Cs3CuO3 (space group P-1), no spin by r2SCAN → mass per unit volume 5.31 g cm⁻³, cohesive energy of the solid 3.22 eV atom⁻¹
cementite-type Cr3C by PBE → mass per unit volume 7.16 g cm⁻³, formation energy with respect to competing phases 12 meV per atom, cohesive energy of the solid 5.14 eV atom⁻¹, Fermi-level density of states 0.76 per eV per atom
AuK2As (space group Cmcm) by PBE → mass per unit volume 4.72 g cm⁻³, formation energy with respect to competing phases -50 meV per atom, cohesive energy of the solid 2.47 eV atom⁻¹
GaMn2La2Ge3 (space group I-4m2) by PBE → mass per unit volume 6.78 g cm⁻³, formation energy with respect to competing phases 9 meV per atom, cohesive energy of the solid 4.32 eV atom⁻¹, Fermi-level density of states 0.52 per eV per atom
MnBa2PoO6 (space group Fm-3m) by r2SCAN+U → mass per unit volume 7.43 g cm⁻³
MnGe (manganese monogermanide) (space group P63/mmc), non-spin-polarized by r2SCAN → mass per unit volume 8.02 g cm⁻³, cohesive energy of the solid 3.25 eV atom⁻¹, Fermi-level density of states 0.575 per eV per atom
TiPbTeO6 (space group P312) by r2SCAN → mass per unit volume 6.27 g cm⁻³, formation energy with respect to competing phases -23 meV per atom, cohesive energy of the solid 4.91 eV atom⁻¹
PbBiO2I (lead bismuth oxyiodide) (space group Cmcm) by r2SCAN → mass per unit volume 8.35 g cm⁻³, formation energy with respect to competing phases -49 meV per atom, cohesive energy of the solid 3.63 eV atom⁻¹
NaLi4Tc3O13 (space group P63), no spin by r2SCAN → mass per unit volume 2.96 g cm⁻³, cohesive energy of the solid 4.77 eV atom⁻¹
Tl3Be2Br11 (space group C2) by r2SCAN+rVV10 → mass per unit volume 5.14 g cm⁻³, formation energy with respect to competing phases 60 meV per atom, cohesive energy of the solid 2.73 eV atom⁻¹
CoMg2LiO4 (space group R-3m) by r2SCAN+U → mass per unit volume 4.04 g cm⁻³
Cs2Se2 (space group P-62m) by r2SCAN+rVV10 → mass per unit volume 4.08 g cm⁻³, formation energy with respect to competing phases 28 meV per atom, cohesive energy of the solid 2.89 eV atom⁻¹
MnSbO3F (space group Cc) by r2SCAN+U → mass per unit volume 5.57 g cm⁻³, Fermi-level density of states 0.021 per eV per atom
NbCrSr2O6 (space group I4/m) by r2SCAN → mass per unit volume 5.66 g cm⁻³, cohesive energy of the solid 6.14 eV atom⁻¹
Cu2RbS2 (space group I4/m) by r2SCAN → mass per unit volume 4.23 g cm⁻³, formation energy with respect to competing phases 73 meV per atom, cohesive energy of the solid 3.52 eV atom⁻¹, Fermi-level density of states 0.65 per eV per atom
Mn3GeTe2 (space group R-3m) by r2SCAN → mass per unit volume 6.31 g cm⁻³, formation energy with respect to competing phases 142 meV per atom, cohesive energy of the solid 3.32 eV atom⁻¹, Fermi-level density of states 0.20 per eV per atom